DFT results

amorphous SiO₂ with a methylated surface, used as a model of SiOCH, having 2.8 Si-CH₃ and 1.4 OH per square nanometer, reaction O-H* + HfCl4 → O-HfCl3* + HCl at a full inhibitor layer of acetic acid (bound by AcOH + OH* → C2H3O2* + H2O; 0.7 per nm²), 1.45 nm² cell
functional: rev-vdW-DF2//r²SCAN+rVV10
remark: not checked against measurements; one patch of a glass that a learned potential made; the slab may have a lower form
ΔETS (vs. separated reactants): 0.36 eV
activation energy Ea referenced to the adsorbed state: 1.24 eV
ΔETS, inhibited minus uninhibited surface, each at its best site: 0.58 eV
adsorbed-product state energy with respect to the isolated reactants: 0.14 eV
overall energy change of reaction from isolated reactants to isolated products: 0.37 eV

O vacancy holding two H in amorphous In-Ga-Zn oxide (In:Ga:Zn = 2:1:3)
functional: HSE06
remark: a learned potential made the glass; not checked against measurements
standard deviation over vacancy sites of the energy change per H on trapping H from H₂ gas, charge 0 for the empty and 0 for the filled vacancy, Fermi level at the conduction band minimum (CBM): 0.34 eV
standard deviation over vacancy sites of the energy change per H on trapping H from H₂ gas, charge +2 for the empty and 0 for the filled vacancy, Fermi level at the conduction band minimum (CBM): 0.24 eV